amorphous SiO₂ with 4.1 OH per 100 Å² of surface, reaction [C4H9O3P]H* + HfCp2Me2 → [C4H9O3P]Hf(C5H5)2Me* + CH4 (HfCp2Me2 = bis(cyclopentadienyl)dimethylhafnium) at a full inhibitor layer of butylphosphonic acid (bound by BuPO3H2 + OH* → PC4H10O3* + H2O; 3.4 per nm²), at a gas pressure of 10 Pa, in a 1.45 nm² simulation cell by transition-state theory on r2SCAN+rVV10 (remark: not checked against measurements; one patch of a glass that a learned potential made; the slab has a lower form; with estimated vibrations) -> log10 of the net rate per site in s⁻¹ at 150 °C, ignoring competing reactions -0.1, log10 of the net rate per site in s⁻¹ at 250 °C, ignoring competing reactions -0.4, log10 of the net rate per site in s⁻¹ at 350 °C, ignoring competing reactions -0.6